{"formula": "O vacancy with 2 La occupying the place of 2 neighboring Hf in the interfacial region of amorphous HfO2 on amorphous InGaZnO4", "case": "within non-crystalline HfO2, 5.7 Å from interface no. 1", "xc": "TASK", "remark": "one site in one model; a metastable level in HSE06; the same calculation in HSE06 missed its lab check", "ε(+1/0) − E_VBM, a-InGaZnO4 [eV]": 0.56}
{"formula": "substitutional N on an O site near the amorphous SiO2/amorphous InGaZnO4 interface", "case": "a-InGaZnO4 side, 1.3 Å from interface 1, local coordination 1 Ga + 2 In", "xc": "DFT-r2SCAN", "remark": "one site in one model; a metastable level in HSE06; the glass itself may hold the carrier; includes a wider rearrangement of the stack; an unsure charge correction; the same calculation in HSE06 missed its lab check", "ε(+4/0) − E_VBM, a-InGaZnO4 [eV]": 0.95}
{"formula": "C_O with added H near the a-Al2O3/a-InGaZnO4 interface", "case": "within non-crystalline InGaZnO4, 6.3 Å from interface no. 2", "xc": "HISS", "remark": "one site in one model; one charge is only metastable; the glass itself may hold the carrier; the passivant doesn't stay bonded at the defect; the defect moves or rebonds away from this site; includes a wider rearrangement of the stack; an unsure charge correction; its depth differs with its charge; the same calculation in HSE06 missed its lab check", "ε(+7/+1) − E_VBM, a-InGaZnO4 [eV]": 4.08}